H_i defect in amorphous In-W-Zn oxide, cation ratio In:W:Zn = 3:1:2 by HISS + transition-state theory with r²SCAN prefactors (remark: a learned potential made the glass; the activation energy is too high, to judge by measurements on In-Ga-Zn oxides) -> SD over samples of the activation energy for defect diffusion (charge +1, 100–400 °C) 0.18 eV
interstitial H in amorphous Ga2O3 by HISS + transition-state theory with r²SCAN prefactors (remark: a learned potential made the glass; the activation energy is too high, to judge by measurements) -> SD over samples of the activation energy for defect diffusion (charge +1, 100–400 °C) 0.24 eV
amorphous indium silicon oxide (In:Si = 14:1 in atomic ratio) with interstitial hydrogen by DD-PBE0 + transition-state theory with r²SCAN prefactors (remark: a learned potential made the glass; the activation energy is too high, to judge by measurements on In-Ga-Zn oxides) -> SD over samples of the activation energy for defect diffusion (charge +1, 100–400 °C) 0.12 eV